HSE06 predicts that LaAgZn2 in Fm-3m has a calculated energy band gap of 0.00 eV.
HSE06 gives Zn10SeSTe8 in C222 a calculated energy band gap of 2.17 eV.
r2SCAN+rVV10 predicts that LiNi2 in Imma has an E_f of 0.09 eV atom⁻¹.
TPSS predicts that Zr2NbSnS8 in P2/m (remark: doubtful: it includes the strain energy of another functional's geometry) has an E_f of -1.10 eV atom⁻¹.
PBEsol predicts that Ni3CuIn2 in P3m1 has an E_f of 0.24 eV atom⁻¹.
r2SCAN gives PbMn2F6 in P-31m an E_f of -2.79 eV atom⁻¹.
HSE06 predicts that Ag2FeCuP2O8 in P-4 (-1.5% uniaxial strain along [001]) (remark: doubtful: it relaxed to a cell whose proportions differ from the given one's by over 8%) has a maximum local spin moment of 3.542 Bohr magnetons, a strain energy Es of 0.177 meV atom⁻¹ and a stress along the uniaxial loading direction (positive for tension) of -0.307 GPa.
PBEsol gives Ca4BiTe2Br in Cmme (remark: doubtful: the gap is so narrow that the bands may be inverted) a hole effective mass mh* harmonically averaged over directions of 0.200 m_e.
HSE06+D3(BJ) gives C8H9NOSe in P-1 (pressurized to 1.5 GPa) a calculated direct gap Eg,dir of 4.095 eV and a hole effective mass mh* harmonically averaged over directions of 2.795 m_e.
r2SCAN gives FeNi2Ga in P4/mmm (remark: doubtful) an E_f of -0.21 eV atom⁻¹.
HSE06 predicts that Hf2ZrNi4Si4 in Immm (+2% [001] uniaxial strain) has a DOS near EF (about ±0.4 eV) of 0.252 states/eV per atom, a strain energy Es of 5.663 meV atom⁻¹ and a stress along the uniaxial loading direction (positive for tension) of 6.119 GPa.
r2SCAN gives TiNb5NiPt in Pmm2 (+1.5% biaxial strain parallel to (100), zero out-of-plane strain) a DOS near EF (about ±0.2 eV) of 0.790 states/eV per atom, a strain energy Es of 10.70 meV atom⁻¹ and a mean in-plane stress σ∥ (positive = tensile) of 6.648 GPa.